Simulation summary

| crystal | case | theory | remark | result |
|---|---|---|---|---|
| intermediate of the gas-phase reaction CoCp2 + Si(OH)3(Si(OH)3) → Co(Si(OH)3)Cp + Si(OH)3(cyclo[CHCHCHCHCH]) | doublet, whose only reacting bonds are the old Co-C and the new Co-Si; second reactant: a molecular model of an oxygen vacancy, which is an Si-Si bond; surface modeled: silica | ωB97M-V//ωB97X-D3(BJ) | not checked against measurements | ΔH_298 with respect to the isolated reactants 39.5 kJ mol⁻¹ |
| amorphous InGaZnO4 (cooled at 270 K/ps) | O atom (bonded to 1 Ga and 2 Zn; 2.88 Å from the defect) at an O vacancy holding one H (charge -1; as H on metal; the missing O was bonded to 1 In, 1 Ga and 2 Zn; nearest metals Ga at 1.7 Å, Zn at 1.9 Å, In at 2.1 Å, Zn at 2.2 Å and Zn at 3.4 Å) | r²SCAN | not checked against measurements; a learned potential made the glass; metals trap two of the electrons, and in HSE06 such forms are almost never as stable as charge +1; without the cell's charged background, about 0.2 eV higher per unit of positive charge; with the core hole its sign may differ | O 1s XPS binding energy shift (initial-state approximation) referenced to the mean of all O sites in the defect-free film -0.46 eV; O 1s binding energy shift in the initial-state approximation, relative to the same atom without the defect -0.21 eV |